DFT results

With DFT-PBE, we obtain for trigonal YScAlN3 (space group P3m1) (uniaxially strained by +1.6% along [1-100]) (remark: doubtful) a CBM effective mass of 0.29 m₀.

With PET-MAD-S 1.6 (machine-learned potential), we obtain for monoclinic In4GaAlN6 (space group Cm) a cell volume per atom of 13.9 Å^3/atom.

With DFT-PBEsol, we obtain for a sheet of HfSe2 (+1.6% uniaxial strain in its plane, at right angles to a shortest lattice vector) a theoretical bandgap energy of 0.45 eV.

With PBE+D3(BJ), we obtain for CdI2-type MgBr2 (space group P-3m1) (+0.5% biaxial strain in the (0001) plane) (remark: without LO-TO splitting) a maximum zone-center phonon frequency (no LO-TO splitting) of 299 cm⁻¹.

With DFT-PBEsol, we obtain for TiAl (space group P-6m2) (at 12 GPa) a cell volume per atom of 14.8 Å^3/atom.

Calculations on trigonal TaMo3S5Se3 (space group P3m1) ((0001) biaxial strain, ε∥ = +3%, ε⊥ = 0) with r2SCAN+D3(BJ) (remark: doubtful) yield a magnetization M of 0.06 μB per atom.

With DFT-PBEsol, we obtain for tetragonal Hf5C2N3 (space group I4/mmm) (uniaxially strained by -1.2% along [001]) a lattice parameter a of 3.213 Å, a cell length c of 22.45 Å, a ρ of 13.73 g/cm³, a nearest-neighbor distance averaged over all atoms of 2.225 Å, a shortest C–X distance (X in the first shell) of 2.204 Å and a first-shell C bond distance (max.) of 2.272 Å.

Calculations on tetragonal CoRuAl2 (space group P4/mmm) with DFT-PBEsol yield a single-crystal elastic constant C33 of 343.5 GPa, a single-crystal elastic constant C44 of 134.1 GPa, a free-carrier plasma energy averaged over all directions of 5.165 eV, an in-plane Drude plasma frequency of 5.329 eV, a bare c-axis plasma frequency ωp,c of 4.821 eV and a ρ × λ (directional average) of 9.776 10⁻¹⁶ Ω m².

Calculations on rhombohedral Pb2HfSnO6 (space group R3m) with PBEsol+U (remark: doubtful) yield a direction-averaged hole mass mh (harmonic mean) of 1.764 m₀.

Calculations on tetragonal Sr5Cr2BiO10 (space group I4/mmm) with PBE+U yield a lattice parameter a of 5.398 Å and a cell length c of 17.94 Å.

Calculations on MgCdZn2Se4 (space group Cm) with PW91 yield a direction-averaged hole mass mh (harmonic mean) of 0.303 m₀.

Calculations on monoclinic CGe4Si7 (space group Cm) with DFT-PBEsol (remark: without LO-TO splitting) yield a maximum zone-center phonon frequency (no LO-TO splitting) of 622 cm⁻¹.

With DFT (LDA), we obtain for an atomically thin sheet of ordered Zr0.5Ti0.5Te2 a work function Φ of 5.12 eV.

Calculations on orthorhombic Nb2CSi (space group Pmmn) (at 6 gigapascals) with PET-MAD-S 1.6 (machine-learned potential) yield a cell volume per atom of 13.6 Å^3/atom.

Calculations on monoclinic Mg2InVO6 (space group Cc) with PBEsol0 yield a theoretical lowest direct bandgap of 4.306 eV.

Calculations on Mo2IrCo (space group P3m1) (+0.5% biaxial strain in the (0001) plane) with DFT-PBEsol yield a relative change in the (0001) interplanar spacing of -0.346 %.